When Na2ZnSiO4 (sodium zinc orthosilicate) [No. 33] is calculated with HSE06, the computed band gap is 5.07 eV.